Simulation summary

Within DFT (r2SCAN), a Zn-on-B substitution in boron nitride (space group F-43m) (charge -1) is found to have a Zn self-force constant (same in all directions) of 30.1 eV/Å². Within DFT (r2SCAN), zinc at an interstitial site (Znᵢ) in bixbyite indium oxide (space group Ia-3) (charge state +2) is found to have an on-site force constant of Zn along the softest direction of 8.3 eV/Å², a Zn self-force constant in the principal direction of intermediate stiffness of 8.3 eV/Å² and a maximum principal value of the onsite force-constant tensor Φ_ii of the zinc atom of 9.5 eV/Å².